Calculated properties

compound; symmetry; system; theory; result
triclinic Ni11OsP4(011) slab; P1; NSP calculation; r2SCAN meta-GGA; surface energy 1.87 J/m2
tetragonal Ac2CuO4; P4/nmm; -; r2SCAN meta-GGA; formation energy -2.81 eV/atom